Task: estimate the r2SCAN meta-GGA result for As substituting for P (next to 4 Sc, 4 Ti and 1 Zr) in ScZrTi2P2 (I4mm) (1 in 10).
Answer: mean density of states in a window of roughly ±0.4 eV centred on E_F 0.701 states/eV per atom

Q: What does r²SCAN+SOC give for SrMg₄Ga₂ (Cmmm, No. 65)?
A: The mean density of states in a window of roughly ±0.4 eV centred on E_F is 0.376 states/eV per atom.

Q: What does r2SCAN meta-GGA give for a neutral Cu vacancy in CaCuZnAl (R3m) (32-atom cell)?
A: The mean density of states in a window of roughly ±0.4 eV centred on E_F is 0.397 states/eV per atom.

Task: estimate the HISS result for Co₆Al₅Ge (Cmmm, No. 65).
Answer: mean density of states in a window of roughly ±0.4 eV centred on E_F 0.314 states/eV per atom, degree of spin polarisation around E_F -16.05 % and largest on-site spin moment 0.994 Bohr magnetons